DFT results

Compound  Symmetry  Functional  Remark  Mixing enthalpy with respect to P-3m1 RuCo2 and P-3m1 RuRh2 [meV/atom]
RuCoRh  P3m1  LAK  doubtful: it includes the strain energy of another functional's geometry  57.64